Ta3Nb3Ga2N2 [Cm] was studied in r2SCAN, where its average distance between Ta and its 2 nearest neighbours equals 2.149 Å and its average distance between Nb and its 2 nearest neighbours equals 2.224 Å.